Simulation summary

crystal; system; functional; remark; largest barrier from any local minimum along the path [eV]; by-product desorption energy [eV]
wurtzite-type CoO(0001) surface with a bridging OH coverage of 5.7 nm⁻² (model of the native oxide of Co); "reaction C2H5O* → C2H4 + OH* at a full inhibitor layer of ethanol (bound by EtOH + OH* → C2H5O* + H2O; 5.7 per nm²), 1.40 nm² cell"; HSE06-D3(BJ)//r2SCAN+rVV10; "r2SCAN+rVV10 missed its lab check on layers' densities and losses; the reference surface relaxed to a lower form"; 2.08; 0.61